compound & case & functional & remark & result \\
\hline
low-cristobalite SiO2(101) with 4.9 single silanol groups per square nanometre & reaction O-Cu(acac)* + H2O → O-Cu(OH)* + Hacac (co-reactant's ligand exchange; following O-H* + Cu(acac)2 → O-Cu(acac)* + Hacac; the grafted Cu is bonded to one O of the surface), 1.63 nm² cell & ωB97M-V//r²SCAN+rVV10 with a CCSD(T) cluster correction & not checked against measurements & adsorption energy prior to reaction, negative for binding -1.00 eV; reaction energy from separated reactants to adsorbed products, before desorption 0.21 eV \\
Ge(111) with one Br on each top Ge atom & etch step (*Ge)3GeBr + H2O(g) → (*Ge)3Ge(OH) + HBr(g) (H2O replacing Br), 1.25 nm² cell & ωB97M-V//r²SCAN+rVV10 with a CCSD(T) cluster correction & not checked against measurements & pre-reaction adsorption energy, negative for a bound state -0.13 eV; ΔE (separated reactants → separated products) 0.73 eV; reaction energy from the separated reactants to the adsorbed products, before desorption 0.43 eV; product desorption energy 0.30 eV \\
(100) silicon with a 2×1 dimer reconstruction and every dimer atom singly F-terminated & etch step F2(g) → F (on a further Si) + F (on the site's neighbour Ge and the site's own Si), with the surface's Ge-Si (the named bond) parted (the first reaction of F2 near the Si-Ge back bond of (*Ge)2(*GeF)SiF; Ge in place of three of the site's Si neighbours), 1.18 nm² cell & rev-vdW-DF2//r²SCAN+rVV10 & not checked against measurements & pre-reaction adsorption energy (negative = favorable) -0.12 eV; energy change on forming the product from the separated reactants -5.61 eV \\